DFT results

compound; system; functional; remark; energy change on ligand uptake [eV]
fluorinated α-Al2O3(0001), with 15.3 F per nm²; reaction Al* + F* + HCl(g) → AlCl* + HF(g) at a top Al atom (originally bonded to 3 O and 3 F), 1.37 nm² cell; RPBE//r2SCAN+rVV10; not checked against measurements; 1.30
α-AlF3(01-12) at its fivefold site; reaction Al* + CH3CN(g) → Al(CH3CN)* at a top Al atom (originally bonded to 5 F), 1.92 nm² cell; HSE06-D3(BJ)//r2SCAN+rVV10; not checked against measurements; -1.87
clean amorphous HfO2 surface; reaction Hf(HCOO)3* + HCOOH(g) → Hf(HCOO)4* + H* (on O) at a top Hf atom (originally bonded to 5 O), 1.19 nm² surface cell; ωB97M-V//r2SCAN+rVV10; "not checked against measurements; a state may be metastable; one patch of a glass that a learned potential made"; -1.13
fluorinated wurtzite ZnO (10-10) surface with an F coverage of 11.9 nm⁻²; reaction Zn(PEt3)* + PEt3(g) → Zn(PEt3)2* at a top Zn atom (originally bonded to 4 F and 1 O), 1.34 nm² surface cell; ωB97M-V//r2SCAN+rVV10; "not checked against measurements; a state may be metastable; crowded by its periodic images; the surface is metastable, as it has a lower form"; -1.64
clean (010) facet of β-Ga2O3; reaction Ga(hfac)2* + Hhfac(g) → Ga(hfac)3* + H* (on O) at a top Ga atom (originally bonded to 3 O), 1.37 nm² surface cell; rev-vdW-DF2//r2SCAN+rVV10; "not checked against measurements; a state may be metastable; crowded by its periodic images; the surface is metastable, as it has a lower form"; -1.67
ZrF4 (amorphous); reaction Zr* + F* + SiCl4(g) → ZrCl* + SiFCl3(g) at a top Zr atom (originally bonded to 6 F), 1.39 nm² surface cell; r2SCAN+rVV10; "not checked against measurements; one site of one small amorphous model"; -0.29